Calculations on C₁₂H₈CuN₄S₂ (C2/c, no. 15) with r2SCAN+rVV10 yield an electron effective mass mn* (density of states) of 13 mₑ, an effective conduction band density of states (300 K) of 1.1e+21 per cm³, a splitting between the lowest CB and the next like-spin CB of 0.00 eV, an energy of the opposite-spin conduction band minimum above the CBM of 0.77 eV, a mh* of 12 mₑ and a hole density-of-states effective mass of 11 mₑ.

With r2SCAN+U, we obtain for CoGeO3 (R-3) an electron effective mass mn* (density of states) of 0.38 mₑ, an effective conduction band density of states (300 K) of 5.9e+18 per cm³, a splitting between the lowest CB and the next like-spin CB of 0.25 eV, a mh* of 28 mₑ, a hole density-of-states effective mass of 29 mₑ and an effective density of states in the valence band at 300 K of 4e+21 per cm³.

With r2SCAN+rVV10, we obtain for Na2USnSe4 (P2/m) an electron effective mass mn* (density of states) of 7.7 mₑ, an effective conduction band density of states (300 K) of 5.3e+20 per cm³, a splitting between the lowest CB and the next like-spin CB of 0.13 eV, a mh* of 1.9 mₑ, a hole density-of-states effective mass of 5.0 mₑ and an effective density of states in the valence band at 300 K of 2.8e+20 per cm³.

Calculations on Tl₃HgZn₂F₉ (P3̄m1, no. 164) with r2SCAN yield an electron effective mass mn* (density of states) of 4.6 mₑ, an effective conduction band density of states (300 K) of 2.5e+20 per cm³, an energy difference between the first and second conduction bands of 1.32 eV, a mh* of 1.8 mₑ, a hole density-of-states effective mass of 11 mₑ and an effective density of states in the valence band at 300 K of 8.8e+20 per cm³.

With r2SCAN+U, we obtain for Sr₂MnAmO₆ (Fm3̄m, no. 225) an electron effective mass mn* (density of states) of 5.9 mₑ, an effective conduction band density of states (300 K) of 3.6e+20 per cm³, a splitting between the lowest CB and the next like-spin CB of 0.09 eV, a mh* of 0.44 mₑ, a hole density-of-states effective mass of 1.8 mₑ and an effective density of states in the valence band at 300 K of 6.2e+19 per cm³.

Calculations on C₉H₁₀ClNO₃S (P1̄, no. 2) with r2SCAN+rVV10 yield an electron effective mass mn* (density of states) of 5.9 mₑ, an effective conduction band density of states (300 K) of 3.6e+20 per cm³, an energy difference between the first and second conduction bands of 0.19 eV, a mh* of 5.9 mₑ, a hole density-of-states effective mass of 8.1 mₑ and an effective density of states in the valence band at 300 K of 5.7e+20 per cm³.

Calculations on Na₃GaB₄O₉ (P2₁/m, no. 11) with r2SCAN yield an electron effective mass mn* (density of states) of 0.59 mₑ, an effective conduction band density of states (300 K) of 1.1e+19 per cm³, an energy difference between the first and second conduction bands of 1.45 eV, a mh* of 6.3 mₑ, a hole density-of-states effective mass of 8.5 mₑ and an effective density of states in the valence band at 300 K of 6.2e+20 per cm³.

Calculations on ordered Mg₀.₅Cd₀.₅Se (Pmc2₁, no. 26) with r2SCAN+rVV10 yield an electron effective mass mn* (density of states) of 0.17 mₑ, an effective conduction band density of states (300 K) of 1.8e+18 per cm³, an energy difference between the first and second conduction bands of 1.12 eV, a mh* of 1.4 mₑ, a hole density-of-states effective mass of 1.9 mₑ and an effective density of states in the valence band at 300 K of 6.4e+19 per cm³.

Calculations on NaCu6InO8 (Pm-3) with r2SCAN yield an electron effective mass mn* (density of states) of 2.9 mₑ, an effective conduction band density of states (300 K) of 1.2e+20 per cm³, a splitting between the lowest CB and the next like-spin CB of 0.01 eV, a mh* of 2.4 mₑ, a hole density-of-states effective mass of 3.4 mₑ and an effective density of states in the valence band at 300 K of 1.5e+20 per cm³.

With r2SCAN+rVV10, we obtain for CdFeCl₁₄ (P1, no. 1) an electron effective mass mn* (density of states) of 13 mₑ, an effective conduction band density of states (300 K) of 1.2e+21 per cm³, a splitting between the lowest CB and the next like-spin CB of 1.61 eV, a mh* of 15 mₑ, a hole density-of-states effective mass of 8.7 mₑ and an effective density of states in the valence band at 300 K of 6.4e+20 per cm³.

With r2SCAN, we obtain for alpha-eucryptite (LiAlSiO4) (R3) an electron effective mass mn* (density of states) of 0.50 mₑ, an effective conduction band density of states (300 K) of 8.8e+18 per cm³, an energy difference between the first and second conduction bands of 2.40 eV, a mh* of 5.9 mₑ, a hole density-of-states effective mass of 6.4 mₑ and an effective density of states in the valence band at 300 K of 4e+20 per cm³.

With r2SCAN+U, we obtain for MnNbO₄ (C2/m, no. 12) an electron effective mass mn* (density of states) of 2.6 mₑ, an effective conduction band density of states (300 K) of 1.1e+20 per cm³, a splitting between the lowest CB and the next like-spin CB of 0.18 eV, a mh* of 3.8 mₑ, a hole density-of-states effective mass of 6.6 mₑ and an effective density of states in the valence band at 300 K of 4.3e+20 per cm³.

Calculations on CsCrTeO₆ (P312, no. 149) with r2SCAN yield an electron effective mass mn* (density of states) of 20 mₑ, an effective conduction band density of states (300 K) of 2.2e+21 per cm³, a splitting between the lowest CB and the next like-spin CB of 0.06 eV, a mh* of 10 mₑ, a hole density-of-states effective mass of 10 mₑ and an effective density of states in the valence band at 300 K of 8.1e+20 per cm³.

With r2SCAN+rVV10, we obtain for Rb₂Au₂P₂S₆ (C2/m, no. 12) an electron effective mass mn* (density of states) of 0.79 mₑ, an effective conduction band density of states (300 K) of 1.8e+19 per cm³, an energy difference between the first and second conduction bands of 0.71 eV, a mh* of 1.3 mₑ, a hole density-of-states effective mass of 2.5 mₑ and an effective density of states in the valence band at 300 K of 9.9e+19 per cm³.

Calculations on C₁₄H₁₃NO₇ (P2₁, no. 4) with r2SCAN+rVV10 yield an electron effective mass mn* (density of states) of 12 mₑ, an effective conduction band density of states (300 K) of 1e+21 per cm³, an energy difference between the first and second conduction bands of 0.00 eV, a mh* of 19 mₑ, a hole density-of-states effective mass of 9.5 mₑ and an effective density of states in the valence band at 300 K of 7.3e+20 per cm³.

Calculations on Sr₂NiHfS₅ (Cmc2₁, no. 36) with r2SCAN yield an electron effective mass mn* (density of states) of 2.5 mₑ, an effective conduction band density of states (300 K) of 1e+20 per cm³, a splitting between the lowest CB and the next like-spin CB of 0.00 eV, a mh* of 0.73 mₑ, a hole density-of-states effective mass of 1.0 mₑ and an effective density of states in the valence band at 300 K of 2.6e+19 per cm³.

Calculations on Eu2RuH6 (Fm-3m) with r2SCAN yield an electron effective mass mn* (density of states) of 1.4 mₑ, an effective conduction band density of states (300 K) of 4.3e+19 per cm³, a splitting between the lowest CB and the next like-spin CB of 0.44 eV, an energy of the opposite-spin conduction band minimum above the CBM of 0.11 eV, a hole density-of-states effective mass of 44 mₑ and an effective density of states in the valence band at 300 K of 7.3e+21 per cm³.

Calculations on AcAgS₂ (P4̄2₁m, no. 113) with r2SCAN+rVV10 yield an electron effective mass mn* (density of states) of 0.32 mₑ, an effective conduction band density of states (300 K) of 4.5e+18 per cm³, an energy difference between the first and second conduction bands of 0.83 eV, a mh* of 1.0 mₑ, a hole density-of-states effective mass of 1.0 mₑ and an effective density of states in the valence band at 300 K of 2.7e+19 per cm³.

Calculations on Rb₂LiGa₃F₁₂ (R3̄m, no. 166) with r2SCAN yield an electron effective mass mn* (density of states) of 0.56 mₑ, an effective conduction band density of states (300 K) of 1.1e+19 per cm³, an energy difference between the first and second conduction bands of 3.35 eV, a mh* of 9.9 mₑ, a hole density-of-states effective mass of 16 mₑ and an effective density of states in the valence band at 300 K of 1.7e+21 per cm³.

With r2SCAN, we obtain for Cs2SrPa2O7 (I4/mmm) an electron effective mass mn* (density of states) of 23 mₑ, an effective conduction band density of states (300 K) of 2.8e+21 per cm³, an energy difference between the first and second conduction bands of 0.00 eV, a mh* of 2.1 mₑ, a hole density-of-states effective mass of 3.2 mₑ and an effective density of states in the valence band at 300 K of 1.4e+20 per cm³.

With r2SCAN, we obtain for Ba₂PtSnO₆ (R3̄m, no. 166) an electron effective mass mn* (density of states) of 2.3 mₑ, an effective conduction band density of states (300 K) of 8.8e+19 per cm³, an energy difference between the first and second conduction bands of 1.23 eV, a mh* of 4.0 mₑ, a hole density-of-states effective mass of 8.9 mₑ and an effective density of states in the valence band at 300 K of 6.6e+20 per cm³.

With r2SCAN, we obtain for Y₃CuO₆ (P1̄, no. 2) an electron effective mass mn* (density of states) of 2.9 mₑ, an effective conduction band density of states (300 K) of 1.2e+20 per cm³, an energy difference between the first and second conduction bands of 4.33 eV, a mh* of 1.7 mₑ, a hole density-of-states effective mass of 7.0 mₑ and an effective density of states in the valence band at 300 K of 4.7e+20 per cm³.

With r2SCAN+rVV10, we obtain for Rb₂TlNbS₄ (I4̄, no. 82) an electron effective mass mn* (density of states) of 2.3 mₑ, an effective conduction band density of states (300 K) of 8.9e+19 per cm³, an energy difference between the first and second conduction bands of 0.79 eV, a mh* of 2.9 mₑ, a hole density-of-states effective mass of 3.7 mₑ and an effective density of states in the valence band at 300 K of 1.8e+20 per cm³.

Calculations on C14H15BrN2O (P21) with r2SCAN+rVV10 yield an electron effective mass mn* (density of states) of 11 mₑ, an effective conduction band density of states (300 K) of 8.8e+20 per cm³, an energy difference between the first and second conduction bands of 0.00 eV, a mh* of 8.3 mₑ, a hole density-of-states effective mass of 8.8 mₑ and an effective density of states in the valence band at 300 K of 6.5e+20 per cm³.